compound & system & functional & remark & ¹⁷O quadrupole coupling constant (C_Q) [MHz] \\
\hline
low-density amorphous structure of InGaZnO$_4$ at 5.24 grams per cubic centimetre & O atom (bonded to 2 In and 2 Zn; 3.13 Å from the defect) at an O vacancy holding one H (charge +1; as H on metal; the missing O was bonded to 1 In, 1 Ga and 1 Zn; nearest metals Ga at 1.5 Å, Zn at 2.4 Å, In at 3.3 Å, Zn at 3.4 Å and Zn at 3.4 Å) & HSE06 on r2SCAN geometries & such values missed their lab check; a learned potential made the glass & 3.07 \\